DFT-r2SCAN gives In<sub>2</sub>C<sub>3</sub>N<sub>6</sub> [P6<sub>3</sub>/mcm] a magnetic moment per atom of 0.00 Bohr magnetons per atom.
DFT-HSE06 predicts that lithium magnesium oxide (Li<sub>2</sub>MgO<sub>2</sub>) [Pmma] has a magnetic moment per atom of 0.00 Bohr magnetons per atom.